r2SCAN gives disodium peroxide (Na₂O₂) in #70 a calculated energy band gap of 2.44 eV.

HSE06 gives AuLi₂Cl₃ in #166 a calculated energy band gap of 4.33 eV.